Calculated properties

crystal & system & theory & remark & result \\
\hline
InGaZnO4 (amorphous, quench rate = 270 K/ps) & O atom (bonded to 2 In and 2 Zn; 3.53 Å from the defect) at interstitial H (charge -1; as a hydroxyl; nearest metals In at 2.5 Å, In at 2.5 Å, In at 2.8 Å, Zn at 2.8 Å and In at 3.0 Å) & DFT-r2SCAN & not checked against measurements; a learned potential made the glass; metals trap two of the electrons, and in HSE06 such forms are almost never as stable as charge +1; without the cell's charged background, about 0.2 eV higher per unit of positive charge; with the core hole its sign may differ & initial-state O 1s core-level binding energy shift relative to the O average in the defect-free film -0.03 eV; initial-state contribution to the O 1s binding energy shift, referenced to the same atom with no defect present -0.39 eV \\
OH-terminated α-cristobalite SiO2(101) bearing 4.9 single Si–OH groups per square nanometer & Hf atom (in C2H8AlHfO3; bonded to 3 O, and to 2 O of the surface) of the adsorbed product of the step Hf-O-H* + AlMe3 → Hf-O-AlMe2* + CH4 (earlier: HfCl4 binds at O-H and loses Cl as HCl, then H2O replaces the grafted group's Cl with OH, releasing HCl (three times)), adsorbed at a surface density of 0.61 × 10¹⁴ per cm² & r2SCAN ΔSCF on r2SCAN+rVV10 geometries & its lab check passed, but had no case like this; its calibration, in a metal, may not carry over; the product may have lower forms; less sure for a transition metal in a compound & Hf 4f7/2 XPS peak position on a binding-energy scale zeroed at the adsorbate-free surface's vacuum level and calibrated with one measured line 22.92 eV \\
amorphous HfO2 with 6.7 OH per nm² & reaction O-H* + MoCl5 → O-MoCl4* + HCl at a full inhibitor layer of acetic acid (bound by AcOH + OH* → C2H3O2* + H2O; 6.7 per nm²), less one molecule per cell,, 1.19 nm² cell, gas at 10 Pa & transition-state theory on rev-vdW-DF2//r2SCAN+rVV10 & not checked against measurements; a surface atom is drawn up, over an unknown barrier; from a constrained structure, not a true saddle; one patch of a glass that a learned potential made; with estimated vibrations & activation energy for reaction out of the adsorbed state from the Arrhenius equation at 400 °C 2.94 eV; common logarithm of the forward reaction rate coefficient (per second, from the adsorbed state) at 400 °C -8.8; log10 γ (γ = reaction probability per collision) at 400 °C -19.3 \\
bare Ru(0001) & N atom (in C4H12N2Ti; bonded to 2 C and Ti) of the adsorbed product of the step Ti(NMe2)3* → Ti(NMe2)2* + NMe2* (earlier: Ti(NMe2)4 dissociates at its bond to NMe2), coverage 0.99 per nm² & r2SCAN on r2SCAN+rVV10 geometries & the product may have lower forms; the hole is probably overscreened in this small cell & Bader charge of N with the core hole (hole charge included) -1.20 e; change in adsorbate Bader electron population from the ground state to the core-hole state (overestimates electron transfer) 0.80 \\